Formula	Case	Method	Remark	⁴⁷Ti Fermi contact term a_iso [MHz]	Dipolar hyperfine constant T for ⁴⁷Ti (A∥ = a_iso + 2T) [MHz]
rutile titania	Tc on the Ti site, charge 0, spin 3/2, about D2h symmetry, nucleus: Ti with 6 O at 1.93 to 2.00 Å, 2.98 Å from the atom with the most spin, mean of 2 alike	hybrid DFT (HSE06)	hardly checked against measurements for such a metal	-2.43	-0.18